When BaLa2Ru (space group Pmmn) is calculated with DFT (r2SCAN), the magnitude of CQ(Ru) is 83.6 MHz and the frequency of the uppermost Ru NQR line is 24.1 MHz.
We ran r2SCAN+rVV10 on LaCuBr4 (space group C2/c) and found that its magnitude of CQ(Cu) is 8.22 MHz and its frequency of the uppermost Cu NQR line is 4.27 MHz.
We ran DFT (r2SCAN) on Li2BaMg2Ge2 (space group R-3m) and found that its magnitude of CQ(Ba) is 35.9 MHz, its frequency of the uppermost Ba NQR line is 18.0 MHz, its principal component of the electric field gradient at the magnesium site is -0.40 ×10²¹ V/m², its ηQ(Mg) is 0.00, its magnitude of CQ(Mg) is 1.95 MHz and its frequency of the uppermost Mg NQR line is 0.584 MHz.
We ran r2SCAN+rVV10 on β-KBiSe2 and found that its magnitude of CQ(Bi) is 16.0 MHz, its frequency of the uppermost Bi NQR line is 2.67 MHz, its principal component of the electric field gradient at the selenium site is -2.03 ×10²¹ V/m² and its ηQ(Se) is 0.00.
When C4H6CdClN2O4P (space group P-1) is calculated with r2SCAN+rVV10, the magnitude of CQ(Cl) is 12.4 MHz and the frequency of the uppermost Cl NQR line is 6.93 MHz.
We ran r2SCAN+U on Sr2LaNpO6 (space group P2_1/c) and found that its magnitude of CQ(La) is 34.6 MHz and its frequency of the uppermost La NQR line is 6.90 MHz.
We ran DFT (r2SCAN) on K2HBO2 (space group Cmc2_1) and found that its magnitude of CQ(H) is 0.093 MHz, its frequency of the uppermost H NQR line is 0.071 MHz, its principal component of the electric field gradient at the boron site is 2.71 ×10²¹ V/m², its ηQ(B) is 0.57, its magnitude of CQ(B) is 2.66 MHz and its frequency of the uppermost B NQR line is 1.40 MHz.
We ran r2SCAN+rVV10 on Cs2CoRhS4 (space group Fddd) and found that its magnitude of CQ(Co) is 59.3 MHz, its frequency of the uppermost Co NQR line is 12.7 MHz, its principal component of the electric field gradient at the rhodium site is 0.124 ×10²¹ V/m², its ηQ(Rh) is 0.11, its principal component of the electric field gradient at the sulfur site is 9.68 ×10²¹ V/m² and its ηQ(S) is 0.93.
We ran r2SCAN+U on Rb2Ni3PdF12 (space group R-3m) and found that its magnitude of CQ(Ni) is 30.0 MHz and its frequency of the uppermost Ni NQR line is 15.1 MHz.
We ran r2SCAN+rVV10 on C10H8CoN2S2 (space group C2/c) and found that its magnitude of CQ(Co) is 40.3 MHz, its frequency of the uppermost Co NQR line is 8.15 MHz, its principal component of the electric field gradient at the sulfur site is 18.0 ×10²¹ V/m², its ηQ(S) is 0.22, its magnitude of CQ(S) is 30.2 MHz and its frequency of the uppermost S NQR line is 15.2 MHz.
When Ti2MoZn (space group P4/mmm) is calculated with DFT (r2SCAN), the magnitude of CQ(Mo) is 4.50 MHz, the frequency of the uppermost Mo NQR line is 1.35 MHz, the principal component of the electric field gradient at the zinc site is -3.68 ×10²¹ V/m², the ηQ(Zn) is 0.00, the magnitude of CQ(Zn) is 10.9 MHz and the frequency of the uppermost Zn NQR line is 3.26 MHz.
We ran r2SCAN+rVV10 on CsGaS2-mC16 (space group C2/c) and found that its magnitude of CQ(Ga) is 6.32 MHz, its frequency of the uppermost Ga NQR line is 3.17 MHz, its principal component of the electric field gradient at the sulfur site is -9.76 ×10²¹ V/m², its ηQ(S) is 0.39, its magnitude of CQ(S) is 16.4 MHz and its frequency of the uppermost S NQR line is 8.39 MHz.